{"formula": "PbAl2HfO6", "sg": "P-3m1", "xc": "SevenNet-l3i5 (machine-learned potential)", "E_form [eV per atom]": -2.54}
{"formula": "Ag4Bi", "sg": "Ccce", "xc": "PBE", "E_form [eV per atom]": 0.12}
{"formula": "Ca4PtO6", "sg": "R-3c", "xc": "PBEsol", "E_form [eV per atom]": -2.46}
{"formula": "YHgCr3O8", "sg": "P6_3mc", "xc": "PBE+U", "E_form [eV per atom]": -2.22}
{"formula": "CdGaAlSe4", "sg": "I-4", "xc": "PBEsol", "E_form [eV per atom]": -0.68}
{"formula": "CuAlO2", "sg": "Pna2_1", "xc": "r2SCAN", "remark": "doubtful: it includes the strain energy of another functional's geometry", "E_form [eV per atom]": -2.14}
{"formula": "MgZn2S3", "sg": "P3m1", "xc": "PBEsol", "E_form [eV per atom]": -1.00}
{"formula": "ZrSi3O8", "sg": "C2/m", "xc": "r2SCAN", "remark": "doubtful: it includes the strain energy of another functional's geometry", "E_form [eV per atom]": -2.97}